Calculated properties

- Pm31AsN30 (space group R-3): DFT (r2SCAN) atomic volume 17 Å³/atom
- Ce$_{3}$CBi (space group Pm$\bar{3}$m): r²SCAN+rVV10 atomic volume 25 Å³/atom